According to LAK with a full core hole on r2SCAN geometries, an O atom (neighbours Zn at 1.90 Å (which has 3 O), Zn at 2.00 Å (4 O), Zn at 2.01 Å (4 O), In at 2.18 Å (6 O)) in amorphous InGaZnO4 (defect-free, quenched sample 8, 1 eV broadening, energy scale calibrated to ZnO's measured peak) (remark: such values missed their lab check; a learned potential made the glass) has an oxygen K-edge XAS onset (0.25 Mb cross-section threshold) of 532.01 eV, an O K-edge XAS centroid (528–548 eV) of 538.57 eV, an O K-edge XANES peak energy (peak 1 of 4) of 533.4 eV, an O K-edge XAS peak position (peak 2 of 4) of 536.8 eV, an oxygen K-edge NEXAFS peak position (3rd peak out of 4) of 543.6 eV and a 4th peak energy in O K-XANES (of 4 peaks) of 545.7 eV.
According to r2SCAN with a full core hole, an O atom (neighbours Ga at 1.86 Å (which has 4 O), Ga at 1.94 Å (4 O), Zn at 2.17 Å (5 O), In at 2.20 Å (5 O)) in a-In–Ga–Zn–O with cation ratio In:Ga:Zn = 1:3:2 (defect-free, quenched sample 2, 1 eV broadening, energy scale calibrated to ZnO's measured peak) (remark: such values missed their lab check; a learned potential made the glass) has an oxygen K-edge XAS onset (0.25 Mb cross-section threshold) of 532.90 eV, an O K-edge XAS centroid (528–548 eV) of 538.71 eV, an O K-edge XANES peak energy (peak 1 of 3) of 534.6 eV, an O K-edge XAS peak position (peak 2 of 3) of 536.1 eV and an oxygen K-edge NEXAFS peak position (3rd peak out of 3) of 537.7 eV.
At the LAK with a full core hole on r2SCAN geometries level, an O atom (neighbours Zn at 2.05 Å (which has 4 O), In at 2.06 Å (5 O), In at 2.12 Å (6 O), In at 2.16 Å (6 O)) in a-In–Ga–Zn–O with cation ratio In:Ga:Zn = 1:1:4 (defect-free, quenched sample 4, 1 eV broadening, energy scale calibrated to ZnO's measured peak) (remark: such values missed their lab check; a learned potential made the glass) shows an oxygen K-edge XAS onset (0.25 Mb cross-section threshold) of 532.09 eV, an O K-edge XAS centroid (528–548 eV) of 538.62 eV, an O K-edge XANES peak energy (peak 1 of 3) of 533.7 eV, an O K-edge XAS peak position (peak 2 of 3) of 537.4 eV and an oxygen K-edge NEXAFS peak position (3rd peak out of 3) of 541.9 eV.